DFT results

[rev-vdW-DF2] F2 adsorbed on bare W(110), coverage 0.88 per nm², reacted: split into 2 × F (on W), 1 F-F bond opened: shortest bond from adsorbate F to surface W = 2.13 Å